Computed values

10H-carborundum (P3m1, trigonal) was studied in HSE06@PBE, where its calculated band gap equals 2.96 eV. Experimentally, SiC (3C) has a band gap of 2.3 eV (indirect; same value listed for 0 K and room temperature). Within LDA, ordered SnSe₁.₂₅S₀.₇₅ (Cm, monoclinic) (+2% biaxial (010) strain at constant perpendicular cell length) is found to have a calculated band gap of 0.24 eV. ordered InTe₀.₅Se₀.₅ (P6̄m2, hexagonal) (+4.5% (0001) biaxial strain) was studied in rev-vdW-DF2, where its calculated band gap equals 0.00 eV. Within PBEsol, Co2Al5 (P63/mmc) (+2.4% biaxial strain in the (0001) plane, other dimensions held) is found to have a calculated band gap of 0.00 eV. Ta₄WC₅ (R3̄m, rhombohedral) (-1.5% (0001) biaxial strain) was studied in r²SCAN, where its calculated band gap equals 0.00 eV. Within r²SCAN, ordered Ta₀.₃₇₅Nb₀.₆₂₅N (P3m1, trigonal) (-2.4% biaxial (0001) strain at constant perpendicular cell length) is found to have a calculated band gap of 0.00 eV. Within LDA, cementite-type tricobalt carbide ([100] axis strained uniaxially by -1.2%) is found to have a calculated band gap of 0.00 eV. Within HSE06, KLaHfTiO₆ (F4̄3m, cubic) is found to have a calculated band gap of 3.89 eV. W₂MoGeSi₅ (Cm, monoclinic) (+2% (100) biaxial strain) was studied in r²SCAN+rVV10, where its calculated band gap equals 0.00 eV. β-quartz silicon dioxide (+1% [112̄0] uniaxial strain, lateral dimensions fixed) was studied in PBEsol, where its calculated band gap equals 5.48 eV. As measured, unstrained SiO2 (quartz, P3121) has a band gap of 9.0 eV (approximate). Within PBEsol, Bi2TaNb3Ge4Sb2 (I4mm) is found to have a calculated band gap of 0.00 eV. Within PBE, ordered Mg₀.₂₅Zn₀.₇₅Se (P3m1, trigonal) (lattice parameters set to MgZn₃S₄ values) is found to have a calculated band gap of 1.95 eV. Within LDA, MnGaSe2I (P2/m) (on the lattice of MnGaSe2Br) is found to have a calculated band gap of 0.00 eV. Within r²SCANh, YTaIBr7 (P1) is found to have a calculated band gap of 2.06 eV. Within PBE, ordered AgGa₀.₅Al₀.₅O₂ (P6̄m2, hexagonal) is found to have a calculated band gap of 0.90 eV. Within GW (G0W0@PBE), 4H-zinc(II) selenide (+3.6% (0001) biaxial strain) is found to have a calculated band gap of 1.90 eV. In the lab, unstrained ZnSe (cubic, F-43m) shows a band gap of 2.67 eV (300 K).